Simulation summary

Bi<sub>5</sub>Sb<sub>3</sub>S<sub>12</sub> in Pm
functional: PBEsol+D3(BJ)
remark: doubtful: it includes the strain energy of another functional's geometry
energy of mixing from Sb2S3 and Bi2S3 in the Pnma structure: 3.814 meV/atom